First-principles data

compound, space group, system, functional, remark, result
ordered Ta0.5Nb0.5C, Ama2, -, PBEsol, -, calculated energy gap 0.0 eV
NaMnH3, Pm-3m, -0.75% biaxial strain in the (111) plane, MS2, not the ground state, maximum local spin moment 3.969 μ_B
ScCa2TaO6, Pmm2, -, PBE, -, calculated energy gap 2.9 eV
Tl3SbTe3, R3m, -, MACE-MPA-0 (machine-learned potential), doubtful: it relaxed to a cell whose proportions differ from the given one's by over 8%, minimum optical phonon frequency ω_min at the Γ point (imaginary modes negative) 23.99 cm⁻¹